Computed values

Within rev-vdW-DF2//r2SCAN+rVV10, the reaction [C2H5S2]* + MoCl5 → Cl* + [C2H5S2]MoCl4* at a full inhibitor layer of 1,2-ethanedithiol (bound by ethanedithiol → C2H5S2* + ½ H2; 3.4 per nm²) on clean (100) surface of TiN (cell footprint 1.78 nm²) (remark: not checked against measurements; its electronic state is in doubt; the adsorbed precursor is ionized, so this holds only at about one per cell; the reference layer relaxed to a lower form) is found to have a reaction barrier from the adsorbed state of 0.77 eV.